Cs2V5O13 in I4mm; DFT-r2SCAN (remark: doubtful); calculated largest E_g near the Fermi energy: 1.945 eV
AgTe3I in Pmna, sulfur substitutional on tellurium (3-fold site), substituted fraction x = 1/24; DFT-HSE06 (remark: doubtful: it includes the strain energy of another functional's geometry); energy of substitution: 0.21 eV
orthorhombic MnCoGe; r2SCAN+rVV10; V/N: 12.8 Å³/atom
(110)-oriented TiTaCo2 surface in P4/mmm, 6.0 Å thin film; DFT-r2SCAN; density of states within about 0.2 eV of the Fermi energy: 0.995 states/eV per atom
Mg6AuGa in I4/mmm; PET-MAD-S 1.6 (machine-learned potential); c44: 42.98 GPa; VRH Poisson's ratio: 0.351; longitudinal wave speed c_L in a polycrystal: 3.821 km s⁻¹; polycrystalline transverse sound velocity: 1.830 km s⁻¹; Debye temperature Θ_D from the average sound velocity: 225.4 K
NiCu3 in P4/mmm, (110) surface, 5.3 Å film; DFT-PBEsol; calculated bandgap: 0.00 eV; vs experiment: bulk Cu0.75Ni0.25 (alloy, Fm-3m): band gap 0 eV (metallic, no gap)
TaPt2 in I4/mmm; DFT-r2SCAN; lattice parameter a: 3.390 Å; lattice parameter c: 8.434 Å; calculated density: 19.57 g/cm³; ⟨d_NN⟩: 2.740 Å; minimum nearest-neighbour distance: 2.731 Å
Pt2Cu5 in C2/c; PET-OMat-S (machine-learned potential) (remark: without LO-TO splitting); highest Γ-point phonon frequency: 228 cm⁻¹
Sr2Pd4SnSb3 in P-4m2, neutral antimony monovacancy (5-fold site), pure-element reservoirs, 30-atom supercell; MS-B86bl (remark: doubtful: it includes the strain energy of another functional's geometry); energy of formation: 2.76 eV
Mg2AlGa3O8 in Cm; DFT-r2SCAN; static dielectric constant: 9.6
mullite-type Bi2Fe4O9, chlorine substitutional on oxygen (site 1 of 4), substituted fraction x = 1/18; HISS (remark: not the ground state); calculated largest E_g near the Fermi energy: 1.895 eV; calculated energy of the lowest unoccupied state relative to the highest occupied state: 1.307 eV; net spin magnetization integrated over the cell: 39 Bohr magnetons; maximum site-projected spin moment: 4.259 Bohr magnetons; vs experiment: undoped Bi2Fe4O9 (Pbam): band gap 2.1 eV (approximate value)
MnCo2Ge in Fm-3m, Ag substituting for Mn, 1 in 8; PET-OMat-S (machine-learned potential); energy of substitution: 2.04 eV